MoTaS₂Se₂, two-dimensional structure | DFT-HSE06 | density of states within about 0.4 eV of the Fermi energy 0.314 states/eV per atom
Ba5V5O14 in P-3m1, Ca substituting for Ba (9-fold site), 1 in 5 | DFT-HSE06 (remark: doubtful) | net magnetic moment of the simulation cell (spin only) 5 μ_B | maximum atom-resolved spin moment 2.298 μ_B
silver fluoride AgF₃ in Im3̄ | r2SCAN-L | density of states within about 0.4 eV of the Fermi energy 0.266 states/eV per atom
intermetallic Mg₂NbRh₄In in P4/mmm, Al incorporated on the In sublattice, 1/4 substitution | DFT-HSE06 | density of states within about 0.4 eV of the Fermi energy 0.216 states/eV per atom
Ga4Al2P3As3 in P-4m2 | SCAN (remark: doubtful: it includes the strain energy of another functional's geometry) | heat of formation -0.49 eV per atom
intermetallic Pt₉ZnIn₂ in P4/mmm, Ag incorporated on the In sublattice, 1/4 substitution | r2SCAN+SOC (remark: doubtful: it includes the strain energy of another functional's geometry) | ΔE_sub 1.89 eV
ZnCdBa₂O₂S₂(112̄0) surface in P3m1, film 10.2 angstroms in thickness | DFT-r2SCAN | ionization potential (IP) 4.59 eV
intermetallic Ir₃InAl₂(110) surface in P4/mmm, film 8.4 angstroms in thickness | DFT-HSE06 (remark: doubtful: it includes the strain energy of another functional's geometry) | surface energy σ 2.14 J/m^2